Simulation summary

PET-OMAD-S (machine-learned potential) gives a neutral vacant Hf site (VHf) (site 1 of 3) in Hf$_{5}$ZrC$_{6}$ (P$\bar{3}$m1) (36-atom cell, from the pure elements) a formation energy of 9.51 eV. hybrid DFT (HSE06) predicts that the (10$\bar{1}$0) face of ZrCu$_{2}$Ga (P6$_{3}$/mmc) (7.2 Å film) has a computed VBM–CBM gap of 0.00 eV. DFT (r2SCAN) predicts that ScTi$_{7}$As$_{8}$ (Cm) has a density of states within about 0.4 eV of the Fermi energy of 0.524 states/eV per atom and an enthalpy of mixing ΔH$_{mix}$ from the P63/mmc end members ScAs and TiAs of 12.54 meV per atom. hybrid DFT (HSE06) predicts that the (0001) face of Fe$_{2}$Ni$_{7}$ (P$\bar{3}$1m) (12.0 Å film) (remark: doubtful: the cells may be in different spin or electronic states, so their differences needn't come from the stated change) has a magnetization M of 1.34 μB per atom. DFT-PBEsol gives a neutral Y-on-Pd antisite (YPd) (11-fold site) in LaYPd$_{4}$Al$_{2}$ (P$\bar{6}$m2) (32-atom cell) a density of states within about 0.4 eV of the Fermi energy of 0.580 states/eV per atom. MACE-MPA-0 (machine-learned potential) predicts that a neutral vacant Te site (VTe) (next to 1 Hg and 3 Mg) in MgCd$_{2}$HgTe$_{4}$ (P3m1) (32-atom cell, from the pure elements) has a formation energy of 1.96 eV. r²SCAN+D3(BJ) predicts that the (100) surface of Cs2ReFBr5 (I4mm) (14.9 Å film) (remark: not the ground state) has a surface energy σ of 0.18 J m⁻². DFT (LDA) gives an Au dopant on a Zn site (AuZn) in monoclinic ZnWO$_{4}$ (1 in 4) a computed largest gap near E$_{F}$ of 1.220 eV and a computed gap between the highest occupied and lowest unoccupied levels of 0.000 eV. OFR2 gives Mg$_{4}$Ag$_{5}$Zn (P4/mmm) (remark: doubtful: it includes the strain energy of another functional's geometry) a heat of formation of -0.17 eV per atom. r²SCAN+SOC predicts that the (110) surface of Ta3NbC (C2/m) (6.3 Å film) has a vacuum work function of 3.59 eV. rev-vdW-DF2 gives the (010) surface of PbO2 (Pnnm) (12.5 Å film) an ionisation energy of 7.91 eV. r²SCAN+D3(BJ)-ATM predicts that a Na dopant on a Ca site (NaCa) in CaCuPtGe$_{2}$ (I$\bar{4}$m2) (1 in 5) has a substitution energy E$_{sub}$ of 1.74 eV. DFT-PBEsol predicts that Sb substituting for Se (next to 6 Pb) in Pb3Sn2S3Se2 (Cm) (1 in 6) has a substitution energy E$_{sub}$ of 1.74 eV. hybrid DFT (HSE06) predicts that the (11$\bar{2}$0) face of Cr$_{4}$AlGeC$_{2}$ (P$\bar{6}$m2) (5.7 Å film) has a density of states within about 0.2 eV of the Fermi energy of 0.193 states/eV per atom, a spin polarisation in the vicinity of the Fermi level of -6.70 % and a largest local spin magnetic moment μ$_{spin}$ of 2.851 μB. DFT (r2SCAN) predicts that a (001)-oriented film of BaMgAg (about 9 Å thick (on the ordered crystal's own axes)) has a vacuum work function of 2.16 eV. MACE-MPA-0+D3(BJ) (machine-learned potential) gives Al2 Ga1 In1 O6 (C2/c) a min. optical phonon freq. at Γ (imag. as negative) of 55.79 1/cm.